Calculated properties

When hydrogen interstitial defect in a-In-Sc-O, In/Sc = 5/1 (Fermi level at the conduction band minimum, against ½H2) is calculated with DD-PBE0 (remark: a learned potential made the glass; not checked against measurements; some of its traps are shallow in r2SCAN, and may ionise in a larger cell), the root-mean-square deviation of the formation energy from its site average, charge -1 is 0.47 eV.
We ran HSE06 (relaxed in HSE06) on oxygen vacancy (V_O) in amorphous gallium tin zinc oxide with Ga:Sn:Zn = 1:2:4 (Fermi level at the conduction band minimum, against ½O2) (remark: a learned potential made the glass; not checked against measurements) and found that its root-mean-square deviation of the formation energy from its site average, charge +2 is 0.87 eV.
We ran HISS on the V_O+H complex in a-InNbO with In:Nb = 5:1 (Fermi level at the conduction band minimum, against ½O2 and ½H2) (remark: a learned potential made the glass; not checked against measurements; single trapped electrons weren't searched, and may be lower in hybrids) and found that its root-mean-square deviation of the formation energy from its site average, charge +1 is 0.17 eV.
When hydrogen interstitial defect in a-Sn-Zn-O, Sn/Zn = 1/1 (Fermi level at the conduction band minimum, against ½H2) is calculated with DD-PBE0 (remark: a learned potential made the glass; not checked against measurements), the root-mean-square deviation of the formation energy from its site average, charge +1 is 0.18 eV and the standard deviation of the formation energy over sites in charge state -1 (only hydride configurations counted for charge -1) is 0.28 eV.
When hydrogen interstitial defect in a-Sn-Zn-O, Sn/Zn = 1/2 (Fermi level at the conduction band minimum, against ½H2) is calculated with r2SCAN meta-GGA (remark: a learned potential made the glass; not checked against measurements; some of its traps are shallow in r2SCAN, and may ionise in a larger cell), the root-mean-square deviation of the formation energy from its site average, charge -1 is 0.44 eV and the standard deviation of the formation energy over sites in charge state -1 (only hydride configurations counted for charge -1) is 0.41 eV.
We ran HISS on F on O's site in amorphous Ga-Zn oxide (Ga:Zn = 1:2) (Fermi level at the conduction band minimum, against ½F2 and ½O2) (remark: a learned potential made the glass; not checked against measurements; some of its traps are shallow in r2SCAN, and may ionise in a larger cell) and found that its root-mean-square deviation of the formation energy from its site average, charge -1 is 0.54 eV.
When Cl on O's site in amorphous In-Ga-Zn oxide (In:Ga:Zn = 3:2:1) (Fermi level at the conduction band minimum, against ½Cl2 and ½O2) is calculated with HISS (remark: a learned potential made the glass; not checked against measurements), the root-mean-square deviation of the formation energy from its site average, charge +1 is 0.64 eV.
When H_O (one H on an O site) in amorphous In-W-Zn oxide with In:W:Zn = 3:1:2 (Fermi level at the conduction band minimum, against ½O2 and ½H2) is calculated with r2SCAN meta-GGA (remark: a learned potential made the glass; not checked against measurements; single trapped electrons weren't searched, and may be lower in hybrids; at some sites another trap is over 1 eV lower), the root-mean-square deviation of the formation energy from its site average, charge -1 is 0.65 eV.